Calculated properties

Formula  Case  Functional  Remark  Result
a-InGaZnO4 at a low density of 5.24 g/cm³  O atom (bonded to 2 In and 1 Zn at 1.93 to 2.15 Å), defect-free, quenched sample 3  DFT-r2SCAN  such values missed their lab check; a learned potential made the glass  ¹⁷O NMR quadrupolar coupling parameter C_Q 4.57 MHz; EFG asymmetry parameter η 0.38
amorphous InGaZnO_x (In/Ga/Zn molar ratio 4/2/3)  O atom (bonded to 3 In and 1 Zn at 1.95 to 2.28 Å), defect-free, quenched sample 3  LAK on r²SCAN geometries  such values missed their lab check; a learned potential made the glass  ¹⁷O NMR quadrupolar coupling parameter C_Q -2.10 MHz